Simulation summary

Ba4HfIr3O12 (space group R-3m)
functional: r²SCAN
Curie Weiss temperature: 12 K

orthorhombic Fe4Sr4O11 (space group Pnnm, orthorhombic)
functional: r²SCAN
Curie Weiss temperature: -205 K

Ti2Nb (space group I4/mmm)
functional: r²SCAN
Curie Weiss temperature: 260 K
fastest magnon speed: 97 km/s

tetragonal EuCsI2Cl (space group P4/mbm, tetragonal)
functional: r2SCAN+U
Curie Weiss temperature: -12 K

rhombohedral GaMn3Zr2 (space group R-3m, rhombohedral)
functional: r²SCAN
remark: With all its spins parallel, the crystal lies 55 meV per spin above this order in r2SCAN, which is far more than in the model. So its spins don't follow the model, and none of these values can be relied on
Curie Weiss temperature: 1930 K

tetragonal AgMnZr6 (space group I4/mmm, tetragonal)
functional: r²SCAN
Curie Weiss temperature: 182 K

hexagonal Ir3Rh3Ni (space group P6_3/m, hexagonal)
functional: r²SCAN
Curie Weiss temperature: 142 K

orthorhombic FeCu3BiY2Sr3O12 (space group Amm2, orthorhombic)
functional: r²SCAN
Curie Weiss temperature: 11 K

Mn2FeAl (space group P4mm)
functional: r²SCAN
Curie Weiss temperature: -397 K

hexagonal GaCoHf (space group P-62m, hexagonal)
functional: r²SCAN
Curie Weiss temperature: 176 K

trigonal Al2EuSi2 (space group P-3m1, trigonal)
functional: r2SCAN+U
Curie Weiss temperature: 14 K
measured: Curie-Weiss temperature = 30 K

trigonal IrRhCaO6 (space group P-31c, trigonal)
functional: r²SCAN
Curie Weiss temperature: 39 K

tetragonal VTi2Ge (space group P4/mmm, tetragonal)
functional: r²SCAN
remark: With all its spins parallel, the crystal lies 15 meV per spin above this order in r2SCAN, which is far less than in the model. So its spins don't follow the model, and none of these values can be relied on
Curie Weiss temperature: -109 K

orthorhombic La3GeP (space group Pmmn, orthorhombic)
functional: r²SCAN
Curie Weiss temperature: 146 K

Eu2OI2 (space group Ibam)
functional: r2SCAN+U
Curie Weiss temperature: 22 K

orthorhombic Sn2ScY3 (space group Ibam, orthorhombic)
functional: r²SCAN
Curie Weiss temperature: 12 K